First-principles data

Within r²SCAN on r²SCAN+rVV10 geometries, a free-standing (0001)-cut membrane of corundum-structured Al2O3 (R-3c) comprising 7 cationic layers (indexed on a 4.8 × 4.8 × 13.0 Å cell, 2×2 supercell, clean, 1 In substituting for Al per 78 Å² cell in the outermost cation layer) (remark: the same calculation in r2SCAN+rVV10 missed its lab check) is found to have a segregation energy per In atom from the film center, negative if favored of -0.703 eV per In.